DFT results

CuZn(110) deposited on WSi2(101) (molybdenum disilicide structure) / r2SCAN+rVV10 / interfacial work of separation 2.88 J/m² / work of adhesion Wad (at most 2γ_metal) 2.88 J/m² / equilibrium wetting angle θeq 38 degrees / equilibrium interface separation deq 1.82 Å
Cmcm Zr3AlN(001) on P63/mmc PdTe(10-10) / r2SCAN+rVV10 / interfacial work of separation 2.75 J/m² / shortest nearest-neighbour distance across the interface 2.48 Å / contact potential difference (CPD) -1.06 eV
film of hexagonal HfB2(10-11) on cubic AlSb(110) / r2SCAN+rVV10 (remark: this method failed a lab check: work of separation) / interfacial work of separation 1.77 J/m²
P42/mnm TiO2(110) on F-43m InAs(110) / r2SCAN+rVV10 / interfacial work of separation 0.25 J/m² / shortest nearest-neighbour distance across the interface 1.79 Å / dipole potential step across the interface 1.03 eV
P-6m2 WC(11-20) on Pbcn MgNb2O6(100) / r2SCAN+rVV10 (remark: this method failed a lab check: work of separation) / interfacial work of separation 1.89 J/m²
film of rhombohedral Sb(01-15) on orthorhombic Sr2Si(001) / r2SCAN+rVV10 (remark: this method failed a lab check: work of separation) / interfacial work of separation 0.97 J/m²
film of monoclinic Nb2Se3(10-1) on tetragonal Nb3Si2(100) / r2SCAN+rVV10 / interfacial work of separation 2.01 J/m² / shortest nearest-neighbour distance across the interface 2.53 Å / contact potential difference (CPD) 1.40 eV
film of cubic Co3O4(100) on tetragonal NdSF(001) / r2SCAN+rVV10 / interfacial work of separation 2.18 J/m² / shortest nearest-neighbour distance across the interface 2.25 Å / dipole potential step across the interface 0.39 eV